Simulation summary

We ran transition-state theory with Eckart tunneling on r2SCAN-D4//ωB97X-D3(BJ) on the protolytic cleavage of a ligand from MoBr₄ by HN(CH₃)₂ yielding Mo(N(CH₃)₂)Br₃ and HBr in the gas phase (remark: the same calculation in ωB97M-V missed its lab check on rates) and found that its log₁₀ of the second-order rate constant (cm³ molecule⁻¹ s⁻¹) in the infinite-pressure limit at 100 °C is -16.2, its log₁₀ of the second-order rate constant (cm³ molecule⁻¹ s⁻¹) in the infinite-pressure limit at 200 °C is -15.7, its log₁₀ of the second-order rate constant (cm³ molecule⁻¹ s⁻¹) in the infinite-pressure limit at 300 °C is -15.3 and its log₁₀ of the second-order rate constant (cm³ molecule⁻¹ s⁻¹) in the infinite-pressure limit at 400 °C is -15.1.
When gaseous CoCp(NMe3)⁺ (quartet, cation of: (cyclopentadienyl)(trimethylamine)cobalt) is calculated with ωB97M-V//ωB97X-D3(BJ) (remark: the doublet is spin-contaminated, so the true gap may differ much), the E_elec(S = 1/2) − E_elec(S = 3/2) is 0.51 eV.
We ran PBEsol on rescaled r2SCAN geometries on a freestanding (010) thin film (t = 0.2 nm) of Ru₂Si (Pnma) (1 atom thick, at 300 K, current in the [001] direction) (remark: not checked against measurements) and found that its G_ball/W (ΔE_F = -0.2 eV) is 2.22 G₀/nm, its G_ball/W (ΔE_F = -0.1 eV) is 2.32 G₀/nm, its G_ball/W (ΔE_F = +0.1 eV) is 1.30 G₀/nm and its G_ball/W (ΔE_F = +0.2 eV) is 2.04 G₀/nm.
We ran HSE06 on r2SCAN+rVV10 geometries on wurtzite GaN co-doped with Li (12.5% of cation sites) and Si (25% of cation sites) (σ = 0, Ga₃₀Si₁₂Li₆N₄₈ SQS (one configuration), homogeneous P reversal, wurtzite → h-BN-like → inverted wurtzite) and found that its theoretical band gap E_g (at the transition state) is 2.84 eV.
We ran r2SCAN + T-matrix on Al incorporated on the In sublattice (AlIn) in hexagonal InN (neutral charge state) (remark: not checked against measurements) and found that its frequency of the lowest phonon-scattering resonance, sharp or broad, determined from scattering phase shifts is 5.0 THz.
When a lone Cu adatom on biaxially stretched single-layer WSe₂ (1.5% tensile strain) is calculated with transition-state theory on r2SCAN+rVV10 (remark: this method missed its lab check on barriers), the rate constant k_hop(25 °C) per path, easiest direction is 1.5e+08 s⁻¹, the rate constant k_hop(100 °C) per path, easiest direction is 1.3e+09 s⁻¹, the rate constant k_hop(250 °C) per path, easiest direction is 1.4e+10 s⁻¹ and the rate constant k_hop(400 °C) per path, easiest direction is 5.2e+10 s⁻¹.
When the gas-phase proton-transfer reaction WBr₅ + PH₃ → W(PH₂)Br₄ + HBr is calculated with transition-state theory with Eckart tunneling on PBE0-D3(BJ)//ωB97X-D3(BJ) (remark: the same calculation in ωB97M-V missed its lab check on rates; strong spin-orbit coupling is left out), the log₁₀ of the second-order rate constant (cm³ molecule⁻¹ s⁻¹) in the infinite-pressure limit at 100 °C is -21.3, the log₁₀ of the second-order rate constant (cm³ molecule⁻¹ s⁻¹) in the infinite-pressure limit at 200 °C is -19.8, the log₁₀ of the second-order rate constant (cm³ molecule⁻¹ s⁻¹) in the infinite-pressure limit at 300 °C is -18.7 and the log₁₀ of the second-order rate constant (cm³ molecule⁻¹ s⁻¹) in the infinite-pressure limit at 400 °C is -18.0.
We ran r2SCAN with semicore states on an In atom (bonded to 5 O at 2.06 to 2.26 Å) in amorphous mixed oxide of indium, gallium and zinc in the atomic proportions 3:1:1 (non-defective cell, melt-quench realization 5) (remark: such values missed their lab check, which had only other elements; a learned potential made the glass; the sign means little, as η is near 1) and found that its C_Q(¹¹⁵In) is 185 MHz.